Computed values

PET-OMat-S (machine-learned potential) run on RhAl [P63/mmc] finished: atomic volume = 14.2 Å^3/atom
GFN1-xTB (tight binding) run on zinc-blende AlP [F-43m], +3% biaxial strain in the (001) plane finished: atomic volume = 22.1 Å^3/atom
revPBE run on ordered Mg2Sn0.5Ge0.5 [P4/mmm] finished: mixing energy relative to Mg2Ge and Mg2Sn in the Fm-3m structure = 14.81 meV atom⁻¹
DFT-PBE run on Zn3In2 intermetallic [R-3m] finished: density of states N(E) averaged over approximately EF ± 0.2 eV = 0.282 states/eV per atom